Computed values

We ran r2SCAN+rVV10 on SrMg5SbAs3 (P3m1) and found that its minimum CB to CB+1 separation ΔE_min around the CBM is 0.12 eV and its limited electron DOS mass is 1.63 m_e.
We ran DFT (r2SCAN) on Dion–Jacobson CsBa2Nb3O10 and found that its minimum CB to CB+1 separation ΔE_min around the CBM is 0.52 eV and its minimum VB1–VB2 splitting over states near the VBM is 0.00 eV.
We ran DFT (r2SCAN) on RbPb2Ta3O10 (Amm2) and found that its minimum CB to CB+1 separation ΔE_min around the CBM is 0.00 eV and its minimum VB1–VB2 splitting over states near the VBM is 0.16 eV.
When Ca2In3I7 (Immm) is calculated with DFT (r2SCAN), the minimum CB to CB+1 separation ΔE_min around the CBM is 0.72 eV, the minimum VB1–VB2 splitting over states near the VBM is 0.67 eV and the avg. in-plane mh* from r2SCAN is 0.40 m_e.
We ran DFT (r2SCAN) on Mg2P2Se6 (R-3) and found that its minimum CB to CB+1 separation ΔE_min around the CBM is 0.07 eV, its minimum VB1–VB2 splitting over states near the VBM is 0.25 eV and its avg. in-plane mh* from r2SCAN is 0.69 m_e.